First-principles data

| Formula | System | Functional | Remark | Result |
|---|---|---|---|---|
| oxygen interstitial near the heterointerface of an amorphous Al2O3 film on amorphous InGaZn4O7 | 5.4 Å inside a-Al2O3 from interface 2, coordinated by 1 O (q = +2) or 4 Al (q = -2) | HSE06 | one site in one model; a metastable level; the glass itself may hold the carrier; the defect moves or rebonds away from this site; this method missed its lab check | (+1/0) charge transition level above the a-InGaZn4O7 VBM 0.86 eV; EC − Et (+1/0, a-InGaZn4O7) 1.61 eV; (+1/0) charge transition level above the a-Al2O3 VBM 0.66 eV; EC − Et (+1/0, a-Al2O3) 4.78 eV |
| an O vacancy with added S near the interface of amorphous HfO2 on amorphous InGaZn4O7 | 0.6 Å into the amorphous InGaZn4O7 from interface 1 | r2SCAN | one site in one model; the glass itself may hold the carrier; includes a wider rearrangement of the stack; the same calculation in HSE06 missed its lab check | (+2/0) charge transition level above the a-InGaZn4O7 VBM 1.02 eV |